Calculated properties

the reaction chd* → cyclo[CH2CHCHCHCHCH]* + H* on Ru(0001) precovered with 11.8 H per nm², 1.02 nm² cell, chd: 1,3-cyclohexadiene by harmonic transition-state theory on RPBE//rev-vdW-DF2 (remark: may be too fast, as any rise to the separated fragments isn't counted) → log10(k1/s⁻¹), forward step, T = 200 °C 9.9, log10(k1/s⁻¹), forward step, T = 300 °C 10.4, log10(k1/s⁻¹), forward step, T = 400 °C 10.8
splitting of surface-bound PO into adsorbed oxygen and phosphorus atoms on Rh(100) by harmonic transition-state theory on RPBE//rev-vdW-DF2 → log10(k1/s⁻¹), forward step, T = 200 °C -6.0, log10(k1/s⁻¹), forward step, T = 300 °C -2.8, log10(k1/s⁻¹), forward step, T = 400 °C -0.5, log10 of the reverse rate constant in s⁻¹ at 300 °C, per site at unit coverages 0.2
reaction AlH3(N(CH3)3)* → AlH3* + N(CH3)3* on Ir(111) precovered with 1.9 hfac per nm², 1.61 nm² cell, hfac: hexafluoroacetylacetonate by harmonic transition-state theory on RPBE//rev-vdW-DF2 (remark: it may split as it lands; the barrier may be too high, as the path starts above the reactants' lowest state; only an estimate, as no saddle converged; may be too fast, as any rise to the separated fragments isn't counted; further bonds break past the saddle) → log10(k1/s⁻¹), forward step, T = 200 °C -12.8, log10(k1/s⁻¹), forward step, T = 300 °C -8.3, log10(k1/s⁻¹), forward step, T = 400 °C -5.1
elementary step CH3CH2OH* → CH3CH2O* + H* on I-covered Mo(110) with 5.3 preadsorbed I atoms per nm², 1.12 nm² surface supercell by harmonic transition-state theory on optB88-vdW//rev-vdW-DF2 (remark: the same calculation in rev-vdW-DF2 missed its lab check on clean surfaces' barriers; the layer rearranges into a higher form than its reference, and a lower one may exist) → log10(k1/s⁻¹), forward step, T = 200 °C 8.9, log10(k1/s⁻¹), forward step, T = 300 °C 9.6, log10(k1/s⁻¹), forward step, T = 400 °C 10.1, log10 of the reverse rate constant in s⁻¹ at 300 °C, per site at unit coverages 1.4